Task: estimate the ωB97X-D3(BJ) result for the reactant complex for abstraction by O from Al(N(CH₃)₂)3 in the gas phase, yielding Al(CH₃NCH₂)(N(CH₃)₂)2 and OH (triplet state).
Answer: relative entropy at 298 K and 1 bar (vs. separated reactants) -111.4 J/(mol K), length of the additional Al-O bond between the two reactants 1.77 Å, Mayer bond order of the extra aluminum–oxygen bond connecting the two reactant fragments 1.08, total Hirshfeld charge of the reactant 1 fragment 0.32 e and excess of spin-up over spin-down electrons on the first reactant's atoms 1.09

Q: What does ωB97X-D3(BJ) give for an intermediate along the gas-phase ligand metathesis ZrCl₄ + Al(N(CH₃)₂)3 → Zr(N(CH₃)₂)Cl₃ + Al(N(CH₃)₂)2Cl (singlet state, old and new bonds both present)?
A: The relative entropy at 298 K and 1 bar (vs. separated reactants) is -186.1 J/(mol K), the length of the additional Zr-N bond between the two reactants is 2.38 Å, the Mayer bond order of the extra zirconium–nitrogen bond connecting the two reactant fragments is 0.47 and the total Hirshfeld charge of the reactant 1 fragment is -0.17 e.

Task: estimate the ωB97X-D3(BJ) result for the product complex of the gas-phase abstraction WF6 + GeH3 → WF5 + GeH3F (doublet).
Answer: relative entropy at 298 K and 1 bar (vs. separated reactants) -115.7 J/(mol K), total Hirshfeld charge of the reactant 1 fragment -0.38 e and excess of spin-up over spin-down electrons on the first reactant's atoms 1.00

Task: estimate the ωB97X-D3(BJ) result for the entrance-channel complex of the gas-phase Ir(OH)₃F₃ + H₂O → Ir(OH)₄F₂ + HF protolysis (quartet state).
Answer: relative entropy at 298 K and 1 bar (vs. separated reactants) -126.5 J/(mol K), length of the additional H-O bond between the two reactants 1.62 Å, Mayer bond order of the extra hydrogen–oxygen bond connecting the two reactant fragments 0.17, total Hirshfeld charge of the reactant 1 fragment -0.11 e and excess of spin-up over spin-down electrons on the first reactant's atoms 3.00

Q: What does ωB97X-D3(BJ) give for the reactant complex of the gas-phase ligand exchange RuF5 + SiH3N(CH3)2 → Ru(N(CH3)2)F4 + SiH3F (quartet)?
A: The relative entropy at 298 K and 1 bar (vs. separated reactants) is -201.9 J/(mol K), the total Hirshfeld charge of the reactant 1 fragment is -0.27 e and the excess of spin-up over spin-down electrons on the first reactant's atoms is 2.99.

Task: estimate the ωB97X-D3(BJ) result for the product complex of the gas-phase abstraction Ni(tmeda)Cl2 + F → Ni(CH3N(CH3)CH2CHN(CH3)CH3)Cl2 + HF (doublet; tmeda: tetramethylethylenediamine) (remark: spin-contaminated).
Answer: relative entropy at 298 K and 1 bar (vs. separated reactants) -96.5 J/(mol K), total Hirshfeld charge of the reactant 1 fragment 0.24 e and excess of spin-up over spin-down electrons on the first reactant's atoms 1.00

Task: estimate the ωB97X-D3(BJ) result for the product complex of the gas-phase protolysis V(N(CH3)2)4 + HCOOH → V(N(CH3)2)3(HCOO) + HN(CH3)2 (doublet).
Answer: relative entropy at 298 K and 1 bar (vs. separated reactants) -195.9 J/(mol K), total Hirshfeld charge of the reactant 1 fragment 0.16 e and excess of spin-up over spin-down electrons on the first reactant's atoms 0.98

Q: What does ωB97X-D3(BJ) give for the product complex of the gas-phase ligand exchange PtF6 + Al(CH3)2Cl → PtClF5 + Al(CH3)2F (triplet)?
A: The relative entropy at 298 K and 1 bar (vs. separated reactants) is -138.0 J/(mol K), the r(F-Al) for the shorter additional inter-reactant bond is 1.84 Å, the Mayer bond order of the shorter additional F-Al bond between the two reactants is 0.60, the r(F-Al) for the longer additional inter-reactant bond is 1.89 Å, the MBO(F–Al) for the longer additional inter-reactant bond is 0.53 and the length of the additional F-Cl bond between the two reactants is 4.07 Å.

Q: What does ωB97X-D3(BJ) give for the reactant complex of the gas-phase protolysis TaH3Cp2 + HCl → TaH2Cp2Cl + H2 (spin multiplicity 1)?
A: The relative entropy at 298 K and 1 bar (vs. separated reactants) is -129.8 J/(mol K) and the total Hirshfeld charge of the reactant 1 fragment is 0.08 e.